a regular Ge-Ge bond near the interface of nitrided GeO2 on Ge(001), 1.1 Å into the Ge from interface 2, total charge 0, reaction: Ge-Ge + H2 → Ge-H + H-Ge by HSE06 (remark: one path at one site in one model; not checked against measurements) => Ea,fwd 2.65 eV, ETS − EFS 1.82 eV, ΔE = E_final − E_initial 0.83 eV
ordinary Si–Si bond in the vicinity of the interface of nitrided SiO2 with (001) silicon, 1.2 Å into the Si from interface 1, total charge 0, reaction: Si-Si + HF → Si-F + H-Si by RPBE (remark: one path at one site in one model; not checked against measurements) => Ea,fwd 1.49 eV, ETS − EFS 1.53 eV, ΔE = E_final − E_initial -0.04 eV